Simulation summary

Calculations on LuO6ScY2 (#146) (ordered R3 structure with 100% unlike-atom pairs) with GGA-PBE yield an atomic volume of 14 Å3/atom.
Calculations on Ga2GeO7Si (#8) with GGA-PBE yield a mass per unit volume of 4.627 g/cm³, an average nearest-neighbor distance of 1.729 Å, a lattice parameter a of 6.587 Å, a b-axis lattice constant of 8.128 Å, a length of lattice vector c of 4.994 Å and a conventional unit cell angle β of 109.0 degrees.
With GGA-PBEsol, we obtain for CaCuZn4 (#65) ((001) plane strained biaxially by +0.75%) a theoretical band gap Eg of 0.0 eV.
With rev-vdW-DF2, we obtain for zirconium(IV) iodide (#215) ((001) plane strained biaxially by +2%) an atomic volume of 48 Å3/atom.
With non-SCC DFTB (tight binding), we obtain for w-BN (P63mc) (+1.2% biaxial strain in the (0001) plane) a lowest ω_opt(Γ) (< 0 if imaginary) of 458.8 cm-1.
Calculations on zinc blende gallium(III) antimonide with TPSS yield an atomic volume of 29 Å3/atom.
With GW (G0W0 from PBE), we obtain for AsOsP (#31) (pressure: 2 GPa) a theoretical band gap Eg of 1.0 eV.
Calculations on Rb2SiF6 (Fm-3m) (-0.5% uniaxial strain along [111]) with HSE06@PBE yield a theoretical band gap Eg of 9.6 eV.
With GGA-PBEsol, we obtain for MgMn4O8 (#166) a net magnetic moment μ of 0.8 μB/atom.
Calculations on S4SnTi (#74) (uniaxially strained by +1% along [010], zero transverse strain) with GGA-PBE yield an average nearest-neighbor distance of 2.484 Å, a minimum distance from Ti to its nearest neighbors of 2.444 Å and a longest Ti bond length in the first coordination shell of 2.495 Å.
With MACE-MPA-0 (machine-learned potential), we obtain for orthorhombic lanthanum scandium oxide (#62) (+1.5% axial strain in the [100] direction) a total energy per atom referenced to zero strain of 1.673 meV atom⁻¹ and a σ_uniaxial (tensile > 0) of 2.663 GPa.
Calculations on Mg3ZnSe4 (Cm) with GGA-PBE yield a mass per unit volume of 3.613 g/cm³, an average nearest-neighbor distance of 2.540 Å, a lattice parameter a of 15.47 Å, a b-axis lattice constant of 4.200 Å, a length of lattice vector c of 7.282 Å and a conventional unit cell angle β of 118.0 degrees.